Computed values

CdAg2GeSe2Te2 (No. 5) was studied in r2SCAN meta-GGA, where its enthalpy of formation equals -0.28 eV per atom.

Within r2SCAN+D3(BJ)-ATM, KHCl2 (C2/c) is found to have an enthalpy of formation of -1.44 eV per atom.

ordered AuGa0.5Al0.5O2 (No. 51) was studied in DFT (PBEsol), where its lowest zone-center optical phonon frequency (negative if imaginary) equals 55.98 1/cm.

Within r2SCAN meta-GGA, Si5C (Imm2) (at 1.5 GPa) is found to have an average DOS within approximately ±0.2 eV of the Fermi level of 0.048 states/eV per atom.

HfMgF6 (No. 148) was studied in revPBE0+SOC, where its calculated direct gap E_g,dir equals 10.63 eV, its G_Hill equals 36.94 GPa, its VRH-averaged elastic modulus E equals 94.43 GPa, its elastic stiffness c11 equals 117.4 GPa, its elastic stiffness c12 equals 37.69 GPa and its elastic stiffness c13 equals 56.75 GPa.

Within GAM, Na2AgTlCl6 (R3) is found to have a volume of 26.9 Å³ per atom.

Within DFT-LDA, Li6SbO5I (No. 216) is found to have a volume of 12.4 Å³ per atom.

L12 Ni3Mn (Pm-3m) was studied in r2SCAN meta-GGA, where its lowest zone-center optical phonon frequency (negative if imaginary) equals 215.9 1/cm.